mBEEF gives the Mo2GeSi3(110) surface [P4mm] (4.6 Å film) an electron work function of 4.37 eV.

HSE predicts that the Sc4TiIr5(110) surface [P4/mmm] (8.7 Å film) has an electron work function of 4.25 eV.

GGA-PBEsol gives the Fe4IrAl5(110) surface [P4/mmm] (6.1 Å film) an electron work function of 4.85 eV.

HSE12s gives the Rh2ZnSn4(10-11) surface [R-3m] (11.1 Å film) an electron work function of 4.49 eV.